tetragonal AlInN2 (space group P-4m2) was studied in PBE0, where its calculated smallest direct gap equals 2.807 eV. As measured, Al0.5In0.5N (alloy, wurtzite, P63mc) has an optical gap of 2.56 eV (film, sputtered on sapphire, degenerate n-type 10^20-10^21 cm-3, Burstein-Moss shifted). Within DFT (PBEsol), trigonal GeSi2 (space group P-3m1) is found to have a calculated smallest direct gap of 1.154 eV. hexagonal ZnSe (zinc selenide) (space group P63mc) was studied in DFT (PBE), where its calculated smallest direct gap equals 1.148 eV. In the lab, ZnSe (F-43m) shows a band gap of 2.8 eV (0 K). tetragonal HfTiZr2O8 (space group I-42m) (-0.75% [001] uniaxial strain) was studied in DFT (PBEsol), where its calculated smallest direct gap equals 3.527 eV. zinc-blende CdS (space group F-43m) was studied in GW (G0W0 from PBE), where its calculated smallest direct gap equals 2.158 eV. Experiment gives CdS (F-43m) a band gap of 2.42 eV (sphalerite, 298 K). rhombohedral KNbSe3 (space group R3m) was studied in DFT (PBEsol) (remark: doubtful: the gap is so narrow that the bands may be crossed or inverted), where its calculated smallest direct gap equals 0.600 eV. trigonal HfZrSSe3 (space group P3m1) (+1.5% (0001) biaxial strain) was studied in hybrid DFT (HSE06), where its calculated smallest direct gap equals 1.683 eV. monoclinic Cu4SiCO6 (space group C2) (under 8 GPa pressure) was studied in RPBE, where its calculated smallest direct gap equals 1.509 eV.